r2SCAN+rVV10 predicts that monoclinic Cs2NaInBr4 [P2/m] has a cell volume per atom of 38.1 Å³/atom.